First-principles data

Q: What does HSE06 give for substitutional As on the Ge site (As_Ge) in orthorhombic silver metagermanate (P212121)?
A: The (+/0) CTL above the VBM is 1.23 eV and the (+/0) CTL below the CBM is 0.09 eV.

Task: estimate the r²SCAN with HSE06 band edges result for substitutional Co on the Mg site (Co_Mg) in orthorhombic Mg2OSe (Pmmn) (Wyckoff position 2a (0.25, 0.25, 0.17)).
Answer: N_unpaired (q = +1) 0.00, N_unpaired (q = 0) 3 and N_unpaired (q = -1) 2

Task: estimate the r2SCAN result for a neutral monovacancy (V_Ag) in fcc metallic silver (Ag-rich).
Answer: E_f (unrelaxed) 0.91 eV and ΔM_tot 0.0 μB

Task: estimate the r2SCAN result for Ti on Hf's site next to Y on Hf's site in HfZrO4 (Pc) (an ordered alloy) (remark: the host may rearrange around Ti_Hf–Y_Hf(+1)).
Answer: (+/0) CTL above the VBM -0.07 eV